| compound | space group | theory | calculated bandgap [eV] |
|---|---|---|---|
| PbSbF7 | P21/c, no. 14 | HSE | 5.5 |